First-principles data

Calculations on beta-sodium diuranate with r²SCAN yield a me* along b of 8.3 mₑ and an electron effective mass along [001] of 14 mₑ.
With r2SCAN+rVV10, we obtain for BaMg2P2 in Fddd, #70 an electron effective mass along a of 0.17 mₑ, an electron effective mass along [001] of 0.56 mₑ and a me* along b of 0.78 mₑ.
With r2SCAN+rVV10, we obtain for RbCeZnTe3 in Cmcm an electron effective mass along a of 8.8 mₑ and an electron effective mass along [001] of 20 mₑ.
With r²SCAN, we obtain for ZnSnAsP in Cc a conduction-band effective mass at 18° from the c axis of 0.064 mₑ, a me* along b of 0.069 mₑ and an electron effective mass at 18° from the normal to the bc plane of 0.077 mₑ.
With r2SCAN+U, we obtain for MgMnSnF6 in P312, #149 an electron effective mass in the ab plane of 0.72 mₑ and an electron effective mass along [001] of 0.64 mₑ.
Calculations on iron metagermanate in C2/c, #15 with r2SCAN+U yield an electron effective mass at 29° from the normal to the ab plane of 0.36 mₑ and an electron effective mass perpendicular to that direction of 0.39 mₑ.
With r2SCAN+rVV10, we obtain for KPrTe2 in R-3m, #166 an electron effective mass in the ab plane of 0.41 mₑ and an electron effective mass along [001] of 0.70 mₑ.
With r²SCAN, we obtain for AcTcO4F2 in P1, #1 an electron effective mass at 17° from the normal to the bc plane of 5.0 mₑ, an electron effective mass at 19° from the normal to the ac plane of 7.0 mₑ and a conduction-band effective mass at 20° from the c axis of 15 mₑ.
With r2SCAN+rVV10, we obtain for C10H18BrNO4S in P21, #4 an effective mass of electrons at an angle of 8° to the crystallographic a axis of 9.8 mₑ and a me* along b of 13 mₑ.
Calculations on RbAg3Br4 in I-42m, #121 with r2SCAN+rVV10 yield an electron effective mass in the ab plane of 0.22 mₑ and an electron effective mass along [001] of 0.43 mₑ.
Calculations on C17H21N in P-1 with r2SCAN+rVV10 yield an effective mass of electrons at an angle of 10° to the crystallographic a axis of 4.1 mₑ and an electron effective mass at 11° from the b axis of 12 mₑ.
Calculations on CuHgSeBr in Pmma, #51 with r2SCAN+rVV10 yield an electron effective mass along a of 0.24 mₑ, an electron effective mass along [001] of 0.37 mₑ and a me* along b of 0.59 mₑ.
With r2SCAN+rVV10, we obtain for C6H16F2N4O2 in P1, #1 an electron effective mass at 14° from the b axis of 8.6 mₑ.
With r²SCAN, we obtain for RbKLiAlF6 in R-3m, #166 an electron effective mass in the ab plane of 0.55 mₑ and an electron effective mass along [001] of 0.54 mₑ.
Calculations on Ti7Cl16 in P21/c, #14 with r2SCAN+U yield an electron effective mass along [001] of 6.2 mₑ.
With r²SCAN, we obtain for Ruddlesden–Popper KLaTiO4 an electron effective mass in the ab plane of 0.61 mₑ.
With r2SCAN+rVV10, we obtain for C9H10N2O5 in P-1, #2 an electron effective mass at 16° from the b axis of 1.6 mₑ, an electron effective mass at 17° from the normal to the bc plane of 6.6 mₑ and an electron effective mass at 2° from the normal to the ab plane of 28 mₑ.
Calculations on La2MoN4 in P21/c, #14 with r²SCAN yield a me* along b of 0.74 mₑ, an electron effective mass along [001] of 2.0 mₑ and an effective mass of electrons normal to the (100) plane of 6.0 mₑ.
Calculations on CoGeAsO6 in C2/c, #15 with r2SCAN+U yield an electron effective mass at 2° from the normal to the bc plane of 4.1 mₑ, a me* along b of 5.8 mₑ and a conduction-band effective mass at 2° from the c axis of 34 mₑ.
With r2SCAN+rVV10, we obtain for BiSbS3 in Pnma, #62 an electron effective mass along a of 0.27 mₑ, a me* along b of 0.38 mₑ and an electron effective mass along [001] of 0.42 mₑ.
Calculations on RbGdZnTe3 in Cmcm, #63 with r2SCAN+rVV10 yield an electron effective mass along a of 1.4 mₑ, an electron effective mass along [001] of 3.5 mₑ and a me* along b of 12 mₑ.
Calculations on C28H26CuN4O10 in P-1 with r2SCAN+rVV10 yield an effective mass mn* for electrons 3° away from [110] of 36 mₑ.
Calculations on BiTaO4 in Pnc2 with r²SCAN yield a me* along b of 1.3 mₑ, an electron effective mass along a of 1.5 mₑ and an electron effective mass along [001] of 5.7 mₑ.
With r²SCAN, we obtain for K2Be2O3 in P21/c, #14 a me* along b of 0.48 mₑ, an effective mass of electrons at an angle of 3° to the crystallographic a axis of 0.49 mₑ and an electron effective mass at 3° from the normal to the ab plane of 0.55 mₑ.
With r2SCAN+rVV10, we obtain for Ba3Ag2Te4 in C2/m a me* along b of 0.27 mₑ, an effective mass of electrons at an angle of 5° to the crystallographic a axis of 0.82 mₑ and an electron effective mass at 5° from the normal to the ab plane of 1.8 mₑ.
Calculations on RbCaCdBr5 in C2/c, #15 with r2SCAN+rVV10 yield an effective mass mn* for electrons 15° away from [10−1] of 0.49 mₑ and an electron effective mass perpendicular to that direction of 0.42 mₑ.
Calculations on K3Na2TiF9 in P-3m1, #164 with r²SCAN yield an electron effective mass in the ab plane of 35 mₑ.
With r2SCAN+rVV10, we obtain for CsCl3 in Pnma, #62 an electron effective mass along a of 18 mₑ and an electron effective mass along [001] of 25 mₑ.
Calculations on Na2CaRuO4 in Imma with r²SCAN yield an electron effective mass along [001] of 4.6 mₑ, a me* along b of 6.1 mₑ and an electron effective mass along a of 6.7 mₑ.
With r2SCAN+U, we obtain for Y2CoF8 in C2/m, #12 an effective mass mn* for electrons 15° away from [10−1] of 25 mₑ, an effective mass mn* for electrons 25° away from [101] of 32 mₑ and a me* along b of 45 mₑ.
Calculations on Cs2Rb3OsO6 in C2/m with r²SCAN yield a [101]-direction electron mass of 1.3 mₑ, a me* along b of 4.5 mₑ and an effective mass mn* for electrons 5° away from [10−1] of 14 mₑ.
Calculations on Li2CdI4 in I-4 with r2SCAN+rVV10 yield an electron effective mass in the ab plane of 0.39 mₑ and an electron effective mass along [001] of 0.61 mₑ.